First-principles data

[r2SCAN meta-GGA] trigonal N₃RuTa₂ [P3]: mean atomic volume = 11.3 A^3/atom